| formula | case | theory | remark | highest filled level relative to the polar Pca21 film's (aligned at the anions) [eV] | lowest empty level relative to the polar Pca21 film's (aligned at the anions) [eV] |
|---|---|---|---|---|---|
| polar Pca2₁ phase of HfO2 with 6.25 cat.% Lu and compensating vacancies on 1.56% of O sites | epitaxially strained to the (001) plane of the polar phase at -2% biaxial strain, in its own lowest-energy orientation, single Hf30Lu2O63 SQS | HSE06 on r2SCAN+rVV10 geometries | not checked against measurements | -0.09 | -0.03 |
| antipolar o-HfO2 (Pbca) with 6.25% In cation substitution compensated by 1.56% vacancies on the O sublattice | epitaxially strained to the (001) plane of the polar phase at +2% biaxial strain, in its own lowest-energy orientation, single Hf30In2O63 SQS | HSE06 on r2SCAN+rVV10 geometries | not checked against measurements | -0.04 | 0.12 |